Simulation summary

monoclinic Ga5Mg (space group #12), (110) surface plane, 14.7 Å thick by BEEF-vdW -> calculated band gap 0.00 eV
monoclinic Se8V3W (space group #8), 2D sheet, 1-layer by HSE06+D3(BJ) (remark: doubtful) -> calculated band gap 0.40 eV
CoIr2Ni, thin film exposing the (100) face, approximately 7 Å thick by HSE06 -> calculated band gap 0.00 eV
calcium-intercalated graphite (C6Ca) by HSE06 -> calculated band gap 0.00 eV [observed: band gap = 0 eV (a metal, no gap)]
trigonal HfSe6Ti2 (space group #162), 2D sheet, 2L by HSEsol -> calculated band gap 0.37 eV
rhombohedral Ir3Te2 (space group #155) by r2SCAN -> calculated band gap 0.00 eV
trigonal Br6CdInTl (space group #149) by HSE06 -> calculated band gap 3.46 eV
trigonal GaHg3I3In2Te3 (space group #157) by r2SCAN+D3(BJ) -> calculated band gap 1.17 eV
tetragonal LaRh2Ti2 (space group #139), (100) surface plane, 8.5 Å thick by TM -> calculated band gap 0.00 eV
trigonal In2Pd4Ti3 (space group #164), (10-10) surface plane, 15.4 Å thick by PBEsol -> calculated band gap 0.00 eV
tetragonal CaGeHg (space group #129) by r2SCAN -> calculated band gap 0.00 eV
PtNi4Cu4 (space group I4/mmm), (100) surface, 11.4 Å film by HSE06 -> calculated band gap 0.00 eV